DFT results

formula; space group; system; theory; remark; result
LiCaAs; I4/mmm; -; WC; without LO-TO splitting; top optical phonon 378 cm-1
ZnIn₃; Pm3̄m; -; r2SCAN+D3(BJ)-ATM; -; energy of formation 0.10 eV/atom
NbHf₂C₃; P3̄m1; -; WC; -; density of states within about 0.2 eV of the Fermi level 0.270 states/eV per atom
Ti2VSi2; P4/mbm; +0.5% uniaxial strain along [110]; DFT-HSE06; -; volume 14.3 Å³/atom